compound & space group & system & functional & remark & final-state energy E$_{FS}$ for N$_{2}$ dissociation (adjacent fragments, RPBE) [eV] \\
\hline
ZnRh$_{3}$Sm$_{2}$ (01$\bar{1}$2) & R$\bar{3}$m, No. 166 & - & RPBE & on (01−12), next to Rh, Sm and Zn & -0.41 \\
FeMn$_{3}$ (1 1 0) & Pmmm, No. 47 & - & RPBE & on (110), next to Fe and Mn & -1.86 \\
hexagonal MnNiGa & P63/mmc & (0001) surface & RPBE & on (0001), next to Ga, Mn and Ni & 1.48 \\
GaCo$_{3}$Mn$_{2}$ (0 0 1) & Immm, No. 71 & - & RPBE & on (001), next to Co, Ga and Mn & -0.33 \\
NiCrP (2 1 0) & Pnma, No. 62 & - & RPBE & on (210), next to Cr and P & 1.63 \\
FeCo5Al4 & P4/mmm & (110) surface & RPBE & on (110), next to Al, Co and Fe & -0.22 \\
Al$_{2}$Co$_{3}$Fe (1 1 0) & P4/mmm, No. 123 & - & RPBE & on (110), next to Al, Co and Fe & -0.09 \\
L21 TiFe$_{2}$Si (1 1 0) & - & - & RPBE & on (110), next to Fe, Si and Ti & -1.60 \\
Ni$_{2}$Co$_{2}$GdB (0 0 1) & Cmm2, No. 35 & - & RPBE & on the GdNi2 side of (001), next to Co, Gd and Ni & -0.67 \\
Ga$_{3}$Dy (1 1 1) & Pm$\bar{3}$m, No. 221 & - & RPBE & on (111), next to Dy and Ga & 0.07 \\
HfMoSi & Pnma & (101) surface & RPBE & on (101), next to Hf, Mo and Si & -1.69 \\
W5Pt3 & Cmmm & (221) surface & RPBE & on (221), next to Pt and W & -1.86 \\
D03-ordered triiron aluminide (1 1 0) & - & - & RPBE & on (110), next to Al and Fe & -0.68 \\